First-principles data

tetragonal CuFPbS in #129
functional: DFT (r2SCAN)
mn* parallel to the (001) plane: 0.47 m0
electron effective mass along [001]: 1.8 m0

Li4HfTiO6 in C2
functional: DFT (r2SCAN)
me* at 15° from the (100) plane normal: 2.3 m0
effective mass of electrons along the crystallographic b axis: 2.5 m0
electron effective mass at 15° from the c axis: 3.4 m0